Sr3GeO5 [P-43m], at 15 GPa by GGA-PBEsol (remark: without LO-TO splitting) => top zone-centre optical mode 820 cm⁻¹
YSeF [P63mc], on the lattice of BiSeF by LDA => theoretical lowest direct bandgap 2.648 eV
barium magnesium sulfide Ba2MgS3 [Immm] by r²SCAN => atomic volume 27.8 Å³ per atom
AgLa2C3O9F [P-6m2] by SevenNet-l3i5 (machine-learned potential) (remark: without LO-TO splitting) => top zone-centre optical mode 1421 cm⁻¹
B1 indium(III) nitride by LDA => D(E) averaged from about 0.4 eV below to about 0.4 eV above EF 0.207 states/eV per atom
4H-Ge [P63/mmc], -1.6% uniaxial strain along [11-20] by GGA-PBEsol => strain energy Es 2.165 meV atom⁻¹, applied uniaxial stress (σ > 0 for tension) -1.905 GPa
NiCu2Al intermetallic [P4/mmm] by r2SCAN+rVV10 => atomic volume 11.5 Å³ per atom
francium rubidium bismuth hydride Fr2RbBiH6 [Fm-3m] by HSE06 => atomic volume 24.9 Å³ per atom
cesium cadmium thallium chloride CsCdTlCl6 [P312], -1.5% (0001) biaxial strain by GGA-PBEsol (remark: without LO-TO splitting) => top zone-centre optical mode 244 cm⁻¹
beta-silver cadmium iodide [I-42m], -2.4% (100) biaxial strain by vdW-DF-cx => strain energy Es 2.412 meV atom⁻¹, average in-plane stress (tensile positive) -0.487 GPa
In4Ga2As3Sb3 [P3m1], uniaxial [1-100] strain of -1% by HISS => strain energy Es 0.315 meV atom⁻¹, applied uniaxial stress (σ > 0 for tension) -0.611 GPa
ordered Fe4CoSn0.5Si0.5 [I4/mmm] by r2SCAN+rVV10 (remark: doubtful: it includes the strain energy of another functional's geometry) => E_form 0.02 eV atom⁻¹
ordered PdAl0.25Ga0.75 [Im-3m] by HSE06 => K0 156 GPa
Ca3NBi [P63/mmc] by HSE06 => theoretical lowest direct bandgap 0.888 eV
LuSc3In4 [I4/mmm] by PET-MAD-S 1.6 (machine-learned potential) => K0 55 GPa
CaLaPdZn2 intermetallic [Imm2], +2.4% (100) biaxial strain by r²SCAN => D(E) averaged from about 0.2 eV below to about 0.2 eV above EF 0.676 states/eV per atom, strain energy Es 7.577 meV atom⁻¹, average in-plane stress (tensile positive) 2.065 GPa